formula & symmetry & system & theory & remark & result & experiment \\
\hline
CuSn$_2$S$_4$ & I4$_1$/amd & copper-site silver (Ag$_{Cu}$), site fraction 1/4 & LDA & - & mean density of states in a window of roughly ±0.4 eV centred on E$_F$ 0.379 states/eV per atom & - \\
Ba$_2$IrAu & R3m & - & LDA & - & mean density of states in a window of roughly ±0.4 eV centred on E$_F$ 0.705 states/eV per atom & - \\
Sr$_2$AlGeP(010) & P2$_1$/m & thickness t = 8.5 Å & HISS & - & calculated bandgap 0.75 eV & - \\
Zr$_4$S$_5$SeTe$_2$ & Pm & - & rVV10 & - & softest optical mode frequency at q = 0 (negative if unstable) 48.50 1/cm & - \\
SiO$_2$(10$\bar{1}$0) & R32 & thickness t = 4.6 Å & LDA & - & IP 7.41 eV & SiO2 (amorphous): ionisation energy = 9.4 eV \\
WSi2C3 & Imm2 & (100) surface, 4.6 Å film & optB88-vdW & doubtful: it includes the strain energy of another functional's geometry & surface energy γ 2.09 J m-2 & - \\
LaNiO$_6$At & P312 & lanthanum-site barium (Ba$_{La}$), site fraction 1/6 & SOGGA & doubtful: it includes the strain energy of another functional's geometry & substitution energy 2.49 eV & - \\
Ca$_2$Ni$_2$GaC & Immm & neutral antisite gallium on the calcium sublattice (Ga$_{Ca}$), 24-atom supercell & HSE06 & - & mean density of states in a window of roughly ±0.4 eV centred on E$_F$ 0.301 states/eV per atom & - \\
NpB$_{12}$(001) & Fm$\bar{3}$m & thickness t = 7.4 Å & CHGNet 0.3.0 (machine-learned potential) & - & surface energy γ 2.17 J m-2 & - \\
Ba$_8$Bi$_5$Se & I$\bar{4}$ & - & r2SCAN & - & mean density of states in a window of roughly ±0.4 eV centred on E$_F$ 0.675 states/eV per atom & - \\
LaIrAs$_2$(11$\bar{2}$0) & R$\bar{3}$m & thickness t = 6.1 Å & PBEsol & - & calculated bandgap 0.00 eV & - \\
Rh$_4$Ni(100) & I4/m & thickness t = 8.8 Å & r²SCAN+rVV10 & - & calculated bandgap 0.00 eV & - \\
Mg2ZrPt9 & P4/mmm & neutral Mg vacancy, 24-atom cell & r²SCAN+SOC & - & mean density of states in a window of roughly ±0.4 eV centred on E$_F$ 0.758 states/eV per atom & - \\
Ca$_2$BeN$_2$ & I4/mmm & - & r²SCAN+rVV10 & doubtful: it includes the strain energy of another functional's geometry & formation enthalpy -1.22 eV per atom & - \\
MgS2O7 & P-1 & Se substituting for S (4-fold site), 1 in 8 & r²SCAN+rVV10 & - & substitution energy 3.48 eV & - \\
LuTeH(11$\bar{2}$0) & P$\bar{6}$m2 & thickness t = 9.6 Å & HSE06 & - & calculated minimum direct band gap 2.115 eV & - \\